Computed values

With r2SCAN+U fit to orders, Monte Carlo, we obtain for VO (vanadium monoxide) (space group #59) (transition: Néel) a Néel point from a spin-model fit to magnetic orders of 730 K.
With r2SCAN fit to orders, Monte Carlo, we obtain for K3OsNb2O6(BO3)2 (space group #46) (transition: Néel) a Néel point from a spin-model fit to magnetic orders of 129 K.
With r2SCAN+U fit to orders, Monte Carlo, we obtain for cubic cobalt(II) oxide (space group #225) a Néel point from a spin-model fit to magnetic orders of 283 K. As measured, it has a Néel temperature of 292 K (MgO type).